crystal	symmetry	system	theory	remark	result
Nb3Co4Ge4	Immm	-	MACE-MPA-0 (machine-learned potential)	-	compression modulus 214 GPa
WNi₂Pt₄Cu₅	Cm, monoclinic	-	SevenNet-l3i5 (machine-learned potential)	doubtful: it relaxed to a cell whose proportions differ from the given one's by over 8%	shear sound speed (polycrystalline) 1.933 km s⁻¹; Debye characteristic temperature from elastic data 273.6 K
TiPt2Al	-	(110) film, about 8 Å thick, with Ga for the outermost Al	DFT (PBEsol)	-	mean nearest-neighbour distance 2.616 angstrom; distance between the outermost atomic planes 6.736 angstrom; shortest interatomic distance between a substituted site and the remainder of the film 2.616 angstrom
SnGe₄Se₄Te	R3m, rhombohedral	-	DFT (PBEsol)	-	calculated direct band gap 0.276 eV
SrCuCl₄	I4/mcm, tetragonal	-	DFT (PBEsol)	-	maximum local spin moment 0.467 Bohr magnetons
Zn5SSe2Te2	Cm	(010) surface, 8.2 Å film	hybrid DFT (HSE06)	-	EA 3.3 eV
WTi₂Si₂C₅	R3m, rhombohedral	-	DFT-LDA	doubtful: it includes the strain energy of another functional's geometry	E_form 0.1 eV atom⁻¹
(001) orthorhombic lanthanum yttrium oxide surface	Pnma, orthorhombic	slab thickness = 8.8 Å	hybrid DFT (HSE06)	-	mean nearest-neighbour distance 2.245 angstrom; film thickness measured between the outermost atomic centers 7.433 angstrom; shortest interatomic distance 2.174 angstrom
(001) Mn₅Ga₆ surface	Immm, orthorhombic	slab thickness = 17.7 Å	EV93	-	DOS near E_F (about ±0.2 eV) 0.582 states/eV per atom; spin polarisation of the electronic states near the Fermi level -31.71 %; maximum local spin moment 3.644 Bohr magnetons
WS2O	Cmme	-	vdW-DF3-opt1	-	compression modulus 45 GPa
Ga₁₃Si₂Al₅B₅As₂₅	P1, triclinic	two dopants in close proximity	hybrid DFT (HSE06)	doubtful: it includes the strain energy of another functional's geometry	pair binding energy (negative = bound) 0.258 eV
MoO3-II	P21/m	Ag substituting for Mo, 1 in 8	optB86b-vdW	doubtful: it includes the strain energy of another functional's geometry	energy of substitution 12.5 eV
CaCr₂HfO₆	R3, rhombohedral	point defect Mn_Cr (site 1 of 2), site fraction 1/8	DFT (r2SCAN)	-	total magnetic moment per cell 1 Bohr magnetons; maximum local spin moment 3.372 Bohr magnetons
ordered La₃In₀.₇₅Al₀.₂₅	P4/mmm, tetragonal	neutral point defect V_In (site 2 of 2), 32-atom simulation cell, with respect to the elemental phases	DFT (r2SCAN)	-	E_f 3.3 eV
CoNi₄	C2/m, monoclinic	-	MACE-MPA-0 (machine-learned potential)	-	frequency of the lowest Γ-point optical mode (negative values denote imaginary frequencies) 153.2 cm^-1
SrCu₂O₄	I4₁/a, tetragonal	point defect Ni_Cu, site fraction 1/8	r2SCAN+rVV10	-	energy of substitution -0.7 eV
Mo₅RuIrAl	Pmm2, orthorhombic	neutral point defect V_Ir, 32-atom host supercell	SCAN+rVV10	-	DOS near E_F (about ±0.4 eV) 0.700 states/eV per atom
Ta₂Fe₃Ga	P6₃/mmc, hexagonal	point defect Pb_Ga, site fraction 1/6	mTASK	-	DOS near E_F (about ±0.4 eV) 0.663 states/eV per atom; spin polarisation of the electronic states near the Fermi level 33.66 %; total magnetic moment per cell 33.98 Bohr magnetons; maximum local spin moment 2.543 Bohr magnetons
K₂Na₂HgAs₂	R3̄m, rhombohedral	-	DFT-LDA	-	harmonic mean of the directional hole effective masses 1.036 mₑ
(100) PdNiAu₆ surface	I4/mmm, tetragonal	slab thickness = 10.1 Å	HISS	-	calculated E_gap 0.0 eV
AcZn2VN4	I-42m	neutral V-on-Ac antisite, 32-atom cell	AM05+U	-	total magnetic moment per cell 1.999 Bohr magnetons; maximum local spin moment 1.818 Bohr magnetons
(101̄0) MnNi₃Zn₂ surface	P3̄m1, trigonal	slab thickness = 10.4 Å	HSE12	-	DOS near E_F (about ±0.2 eV) 0.208 states/eV per atom; spin polarisation of the electronic states near the Fermi level 13.12 %; maximum local spin moment 4.286 Bohr magnetons
(100) NbNi₂Al₅ surface	I4/mmm, tetragonal	slab thickness = 9.8 Å	HISS	-	calculated E_gap 0.0 eV
theta-Al2Cu	I4/mcm	Ta substituting for Cu, 12.5% Ta	DFT (r2SCAN)	-	cell length a 6.066 angstrom; length of lattice vector c 4.891 angstrom; mean distance between the dopant and its 10 nearest neighbours 2.657 angstrom; change in cell volume per atom 4.184 %
HfTi₄Al₂C₃	R3m, rhombohedral	point defect Sn_Al (next to 6 Al, 3 Hf and 3 Ti), site fraction 1/8	DFT (r2SCAN)	-	cell length a 3.117 angstrom; length of lattice vector c 49.05 angstrom; mean distance between the dopant and its 12 nearest neighbours 3.045 angstrom; change in cell volume per atom 0.588 %
RuFeIr₃	C2/m, monoclinic	-	DFT (PBEsol)	-	DOS near E_F (about ±0.2 eV) 0.986 states/eV per atom; spin polarisation of the electronic states near the Fermi level 10.39 %; isotropic shear modulus μ (Hill approximation) 165.3 GPa; VRH-averaged elastic modulus E 421.7 GPa; maximum local spin moment 2.157 Bohr magnetons; Poisson's ratio (Hill) 0.276
Sr2AgAl	P21/m	(010) surface, 9.3 Å film	DFT (r2SCAN)	-	DOS near E_F (about ±0.2 eV) 0.741 states/eV per atom
PbRu2O6	P-31m	neutral Pb-on-Ru antisite, 27-atom cell	PBE0	-	calculated width of the largest electronic gap close to E_F 0.449 eV; calculated energy gap between occupied and unoccupied states 0.000 eV
ordered Ge₀.₂₅Si₀.₇₅	P4̄m2, tetragonal	-	DFT (PBEsol)	-	calculated direct band gap 0.508 eV
Y3PdAl5	P-62m	(10-10) surface, 6.0 Å film	r2SCAN+SOC	-	E_surf 1.5 J m⁻²
CaIrCoSi₂	I4̄m2, tetragonal	neutral point defect V_Si, 25-atom simulation cell, with respect to the elemental phases	DFT (PBEsol)	-	E_f 3.8 eV
MgZr2N	R3m	neutral N vacancy, 28-atom cell, from the pure elements	SevenNet-l3i5 (machine-learned potential)	-	E_f 3.2 eV